1. α-Al₂O₃, Mo interstitial defect (Moᵢ), net spin moment: 1 μB for charge +5, 2 μB for charge +4: r2SCAN (remark: the same atoms are lower as another defect; an unsure charge correction; one charge would lose its carrier to a band; such values missed their lab check) Franck–Condon relaxation energy in charge state +5 after a vertical transition from charge state +4 0.96 eV, electron–phonon coupling strength (Huang–Rhys factor) in charge state +5, from the geometry of charge state +4 11, effective phonon energy ħΩ in charge state +5, along the +5/+4 configuration coordinate 75 meV, Franck–Condon relaxation energy in charge state +4 after a vertical transition from charge state +5 1.03 eV, electron–phonon coupling strength (Huang–Rhys factor) in charge state +4, from the geometry of charge state +5 12, effective phonon energy ħΩ in charge state +4, along the +5/+4 configuration coordinate 77 meV
2. bare ZrN(100), ordered monolayer of the thiol C4H10S (R-SH → RS* + ½ H2, R = butyl), 3.18 molecules per nm², 1 per cell: optB88-vdW on rev-vdW-DF2 geometries (remark: not checked against measurements; noisy by about 0.05 eV) bare-substrate work function 2.70 eV
3. GaN(0001) with every top Ga atom capped, three in four by OH and one in four by H₂O, reaction O-H* + TiCl4 → O-TiCl3* + HCl (first ligand exchange), lateral cell area of 1.05 nm²: ωB97M-V//r2SCAN+rVV10 (remark: r2SCAN+rVV10 missed its lab check on barriers; a higher saddle may lie on the way; other bonds change too; the polar slab has an unscreened field; the saddle may be that of another motion) forward reaction barrier from the adsorbed state 1.39 eV, transition-state energy relative to the separated reactants -0.05 eV, E_rev‡, largest minimum-to-saddle rise 1.61 eV, overall barrier height, largest energy difference between any state and a later, higher one, counting desorption 1.39 eV
4. hydroxylated (-111) face of monoclinic-phase ZrO₂ bearing 4.5 bridging OH groups per square nanometer, surface O atom (bonded to H and Zr, and to C of the adsorbate; 0.4 Å above the adsorbate-free surface's top heavy atom) beside intact adsorbed benzaldehyde, coverage 0.75 × 10¹⁴ cm⁻²: r2SCAN+rVV10 (remark: a bond of the surface opens) O-H bond distance 0.97 Å, O-Zr bond distance 2.32 Å, interatomic distance of the O-C bond (substrate to adsorbate) 1.51 Å
5. a-SiO₂ (1.4 free OH nm⁻²), etch step (*O)3SiF + HF(g) + H2O(g) → (*O)2SiF2 + *OH + H2O(g) (HF breaking the Si-O back bond, with H2O as the proton's relay), Si site with initial bond lengths Si-F 1.58 Å and Si-O 1.63, 1.63, 1.65 Å, breaking the 1.65 Å bond, 1.45 nm² cell: r2SCAN+rVV10 (remark: one patch of a glass that a learned potential made; one site of one small amorphous model; other bonds change too; the saddle covers only part of the step; the surface is metastable, as it has a lower form) Si-F distance at the transition state (a bond that the reaction forms) 1.69 Å, transition-state O-H distance, shorter of the two bonds made 0.98 Å, O···H distance in the TS, longer of the two bonds that form 1.22 Å, fluorine–hydrogen separation in the transition state for the bond that breaks 1.84 Å, oxygen–hydrogen separation in the transition state for the bond that breaks 1.23 Å, silicon–oxygen separation in the transition state for the bond that breaks 1.90 Å
6. pristine Mo(110), band of the bend of NH bonded to three Mo (2 modes per cell) at the reacting site after the step NH2* → NH* + H* (earlier: NH2 is adsorbed alone), A_cell = 1.1 nm²: rev-vdW-DF2 (remark: such values missed their lab check in r2SCAN+rVV10; the product may have lower forms) intensity-weighted centroid of the harmonic frequencies 654 cm^-1
7. amorphous gallium-zinc oxide (1:2 Ga:Zn), metal atom (of those within 4 Å) whose 1s level changes most at an O vacancy (charge +2): LAK ΔSCF on r2SCAN geometries (remark: not checked against measurements; a learned potential made the glass; most sites include a lasting rearrangement of the glass) 1σ spread of the Zn 2p core-level binding-energy shift over 25 sites where that atom is Zn 0.46 eV
8. cubic BN, B-on-N antisite (B_N), charge 0, spin 1, about Cs symmetry, nucleus: B with 4 N at 1.56 to 1.57 Å, 3.97 Å from the atom with the most spin, mean of 4 alike: HSE06 (remark: the ground state is unsure; in a test radical the isotropic part was over 25% off the all-electron value) isotropic component of the boron-11 hyperfine interaction 4.68 MHz, A_dip(¹¹B) (A∥ = A_iso + 2A_dip) 1.09 MHz
9. rutile GeO₂, Fe interstitial defect (Feᵢ): r2SCAN net atomic charge of Fe from Bader analysis, defect charge state +3 1.54 e
10. gaseous Cu(hfac)(vtms), name: (hexafluoroacetylacetonato)(vinyltrimethylsilane)copper: G0W0@ωB97X-D3(BJ)//ωB97X-D3(BJ) (remark: not checked against measurements) E_B of occupied level 25 (numbered from the HOMO, degenerate levels grouped) 16.8 eV, E_B of occupied level 26 (numbered from the HOMO, degenerate levels grouped) 16.8 eV, E_B of occupied level 27 (numbered from the HOMO, degenerate levels grouped) 16.9 eV, E_B of occupied level 28 (numbered from the HOMO, degenerate levels grouped) 18.1 eV, E_B of occupied level 29 (numbered from the HOMO, degenerate levels grouped) 18.2 eV, E_B of occupied level 30 (numbered from the HOMO, degenerate levels grouped) 19.8 eV
11. Hf(NEtMe)4 adsorbed on Si0.5Ge0.5(100), with OH on each dimer's Si and H on its Ge, on alternate sides of the row, coverage 0.41 per nm², reacted: HfC12H33N4 (with H from the surface, on O): HSE06-D3//r2SCAN+rVV10 (remark: not checked against measurements; one random arrangement of the alloy; other products may be lower) reactive adsorption energy E_ads vs. gas-phase adsorbate (more negative = stronger binding) -2.39 eV
12. [Bi(CH₃N₅)(OH)₂(H₂O)₃]+ in water, distorted octahedral, singlet, ligand bound by 1 ring N, protonated at ring N; ligand, in any protonation state: 5-aminotetrazolate: B3LYP-D4/C-PCM with no outer waters bond distance between the bismuth centre and the N donor in the ligand ring 2.463 Å, length of the shortest Bi–OH bond 2.151 Å, longest Bi–OH bond 2.177 Å, shortest bismuth–water bond length 2.607 Å, greatest bismuth–oxygen bond length to an aqua ligand 2.814 Å
13. amorphous oxide with a metal composition of In:Ga:Zn = 3:1:1, O atom (neighbours Ga at 1.82 Å (which has 5 O), Ga at 1.85 Å (4 O), In at 2.47 Å (6 O); 2.35 Å from the defect) at an O vacancy with one H 2.8 Å away (charge -1; as H on metal; the missing O was bonded to 3 In; the metals nearest to the vacant site are In at 1.6 Å, In at 1.8 Å, In at 2.3 Å, In at 3.2 Å and Ga at 3.6 Å): r2SCAN (remark: such values missed their lab check; a learned potential made the glass; it may ionize in a larger cell; metals trap two of the electrons, and in HSE06 such forms are almost never as stable as charge +1) nuclear quadrupole coupling constant C_Q of ¹⁷O 5.35 MHz, quadrupolar asymmetry parameter η_Q 0.23
14. [WO₃(C₂H₄NO₂)₂]2- in aqueous media, octahedral, singlet, ligand bound by 2 amine N and 1 carboxyl O; ligand, in any protonation state: glycinate: ωB97M-V/SMD//B3LYP-D4 with 12 explicit outer waters total outer-water charge (IAO) -0.55 e
15. hydrogen-terminated germanium (111) with one Ge-H bond per top-layer atom, etch step (*Ge)GeHCl2 + HCl(g) → *GeH + GeHCl3(g) (HCl breaking the last Ge-Ge back bond), 1.25 nm² slab model: RPBE//r2SCAN+rVV10 (remark: r2SCAN+rVV10 missed its lab check on barriers; a lower path may exist) ΔE‡ relative to the adsorbed reactants 1.97 eV, transition-state energy relative to the separated reactants 2.00 eV, E(TS) − E(adsorbed products) 2.09 eV
16. amorphous Ga-Zn oxide (Ga:Zn = 1:5), Zn atom (bonded to 4 O; 3.82 Å from the defect) at an O vacancy holding one H (charge -1; as H on metal; the missing O was bonded to 4 Zn; nearest metals Zn at 1.6 Å, Zn at 1.8 Å, Zn at 1.8 Å, Zn at 2.5 Å and Zn at 3.4 Å): HSE06 on r2SCAN geometries (remark: such values missed their lab check; a learned potential made the glass; metals trap two of the electrons, and in HSE06 such forms are almost never as stable as charge +1) ⁶⁷Zn quadrupole coupling C_Q (eQV_zz/h) -15.1 MHz
17. HfO₂ (amorphous, 6.7 surface OH per nm²), O atom (in C4H10O3P; bonded to H and P; donating an H bond to O) of reacted BuPO3H2 (split into C4H10O3P (on Hf) and H (on O)), coverage 0.42 × 10¹⁴ cm⁻²: PBEsol ΔSCF on r2SCAN+rVV10 geometries (remark: not checked against measurements; one small patch, and a learned potential made the glass; other products may be lower) core-level O 1s binding-energy shift (relative to O bonded to H and P in gaseous BuPO3H2) -2.50 eV
18. am-Ga₂O₃, Ga atom (bonded to 4 O; to 5 O without the defect; 2.18 Å from the defect) at an O vacancy holding one H (charge +1; as H on metal; the missing O was bonded to 3 Ga; nearest metals Ga at 1.9 Å, Ga at 1.9 Å, Ga at 2.2 Å, Ga at 3.2 Å and Ga at 3.4 Å): r2SCAN (remark: not checked against measurements; a learned potential made the glass; without the cell's charged background, about 0.2 eV higher per unit of positive charge; with the core hole its sign may differ) initial-state ΔBE(Ga 1s) vs. the Ga mean in the defect-free film 0.80 eV, initial-state Ga 1s core-level shift (CLS) from the same atom's binding energy in the pristine structure 0.68 eV
19. w-AlN, defect pair of a B-on-Al substitution and a H interstitial defect (B_Al–Hᵢ), charge 0, spin 1/2, about Cs symmetry, nucleus: Al with 4 N at 1.87 to 1.90 Å, 4.78 Å from the atom with the most spin, mean of 2 alike: r2SCAN on HSE06 geometries (remark: this charge is never the stable one) ²⁷Al C_Q 2.08 MHz, Voronoi spin population of the atom 0.004 electrons
20. decomposition of adsorbed Mo(CO)₅ to adsorbed Mo(CO)₄ and CO over the Mo/N-terminated (001) surface of β-Mo₂N: harmonic transition-state theory on RPBE//rev-vdW-DF2 (remark: a bond is so stretched that an adsorbate may be little more than its pieces; a ligand is bound by another atom than usual; only an estimate, as no saddle converged) log10 of the reverse reaction rate per site in s⁻¹ at unit coverages and 300 °C 13.1
21. TiB2 in P6/mmm, F migration by the interstitial mechanism, in the slowest direction, along [001]: PBEsol + harmonic transition-state theory on rescaled r2SCAN geometries and vibrations (remark: not checked against measurements; most of the impurity would be trapped at vacancies, so a measured diffusivity would be lower) common logarithm of the diffusion constant in m² s⁻¹ at 100 °C -37.8, common logarithm of the diffusion constant in m² s⁻¹ at 400 °C -23.5, common logarithm of the diffusion constant in m² s⁻¹ at 800 °C -16.9, effective activation energy of diffusivity, −k_B d(ln D)/d(1/T), at 400 °C 2.38 eV, log₁₀ of the diffusivity prefactor in m²/s at 400 °C -5.7
22. process HF + SiF₃(SiH(SiH₃)₂) → SiF₄ + SiH₂(SiH₃)₂ in the aqueous phase, 1 mol dm⁻³ in pure water, undissociated forms, no explicit solvent: LC-ωPBE-D3(BJ)/SMD//B3LYP-D4 (remark: checked against only a few measurements; the continuum hydrates HF too weakly) free energy of reaction ΔG_r (T = 25 °C) -107.3 kJ/mol
23. the reaction CH3OH* → CH3O* + H* on Rh(111) precovered with 1.9 acac per nm², 1.57 nm² cell, acac: acetylacetonate: harmonic transition-state theory on rev-vdW-DF2 (remark: this method missed its lab check on clean surfaces' barriers; the barrier may be too high, as the path starts above the reactants' lowest state) 200 °C forward rate constant, log10(k/s⁻¹) 4.1, 300 °C forward rate constant, log10(k/s⁻¹) 5.7, 400 °C forward rate constant, log10(k/s⁻¹) 6.9, log10 of the reverse reaction rate per site in s⁻¹ at unit coverages and 300 °C 5.9
24. amorphous oxide with a metal composition of In:Ga:Zn = 2:3:1, Ga atom (bonded to 4 O; to 5 O without the defect; 2.37 Å from the defect) at an O vacancy (charge +2; the missing O was bonded to 2 In and 2 Ga; nearest metals Ga at 2.1 Å, In at 2.3 Å, Ga at 2.4 Å, In at 2.7 Å and Ga at 3.3 Å): HSE06 on r2SCAN geometries (remark: such values missed their lab check; a learned potential made the glass) quadrupole interaction constant C_Q of the ⁷¹Ga nucleus -21.1 MHz
25. hexagonal La₂O₃, Cu-on-La substitution (Cu_La), charge +1, spin 1/2, about C1 symmetry, nucleus: La with 7 O at 2.33 to 2.78 Å, 2.78 Å from the atom with the most spin: PBEsol on HSE06 geometries (remark: a lower, rearranged state exists) Voronoi spin population of the atom -0.006 electrons
26. amorphous oxide with a metal composition of In:Ga:Zn = 1:3:2, O atom (neighbours Ga at 1.82 Å (which has 4 O), Zn at 2.04 Å (4 O), In at 2.07 Å (5 O)), defect-free, melt-quenched sample 7, broadened by 1 eV, energy scale aligned to the experimental peak of ZnO: r2SCAN with a full core hole (remark: such values missed their lab check; a learned potential made the glass) X-ray absorption onset E_onset at the O K edge (0.25 Mb criterion) 531.67 eV, O K-edge XAS centroid (528–548 eV) 538.60 eV, photon energy of the 1st of 4 absorption maxima at the oxygen K edge 533.2 eV, energy of the 2nd of 4 maxima in the oxygen K-edge X-ray absorption spectrum 537.1 eV, O K-edge XANES peak position (peak 3 of 4) 539.7 eV, energy of the 4th of 4 peaks in the oxygen K-edge X-ray absorption spectrum 546.4 eV
27. am-In₂O₃, O atom (of a hydroxyl; neighbours In at 2.34 Å (which has 6 O), In at 2.37 Å (6 O), In at 2.38 Å (5 O), In at 2.48 Å (6 O); H at 0.983 Å; 0.98 Å from the defect) at interstitial H (charge -1; as a hydroxyl; nearest metals In at 2.4 Å, In at 2.6 Å, In at 2.6 Å, In at 2.9 Å and In at 2.9 Å): LAK ΔSCF on r2SCAN geometries (remark: a learned potential made the glass; it may ionize in a larger cell; metals trap two of the electrons, and in HSE06 such forms are almost never as stable as charge +1; includes a lasting rearrangement of the glass; without the cell's charged background, about 0.2 eV higher per unit of positive charge) O 1s chemical shift in binding energy, referenced to the average of all O sites in the defect-free film 1.23 eV
28. gaseous SbCl2(NiPr2), name: dichloro(diisopropylamido)antimony: PBE0-D3(BJ)//ωB97X-D3(BJ) (remark: not checked against measurements; the ion is at best metastable) ionization energy (adiabatic) 7.59 eV
29. Ru(C₆H₆)(chd)* → Ru(cyclo[CCHCHCHCHCH])(chd)* + H* step on the (0001) facet of Ru with a preadsorbed CO layer of 7.5 per nm², 1.59 nm² cell, chd: 1,3-cyclohexadiene: harmonic transition-state theory on RPBE//rev-vdW-DF2 (remark: any barrier to entering the layer is left out) log10 γ (reaction probability per gas-phase collision with the surface, no blocking by the layer, 300 °C) -21.1
30. gas-phase ion-pair formation e⁻ + SiF3(SMe) → SiF3⁻ + SMe⁺ (rearranged) + e⁻: PBE0-D3(BJ)//ωB97X-D3(BJ) (remark: not checked against measurements) minimum energy thermochemically required for the reaction at 0 K 9.59 eV
31. amorphous In-Zn oxide (In:Zn = 5:1), Zn atom (bonded to 4 O at 1.94 to 2.06 Å), defect-free, quenched sample 6: LAK on r2SCAN geometries (remark: such values missed their lab check; a learned potential made the glass) ⁶⁷Zn quadrupole coupling C_Q (eQV_zz/h) 11.9 MHz
32. amorphous indium-gallium oxide (1:2 In:Ga), O atom (bonded to 2 In and 1 Ga at 1.83 to 2.20 Å), undefected host, quenched structure no. 7: LAK on r2SCAN geometries (remark: such values missed their lab check; a learned potential made the glass; the sign means little, as η is near 1) nuclear quadrupole coupling constant C_Q of ¹⁷O 3.40 MHz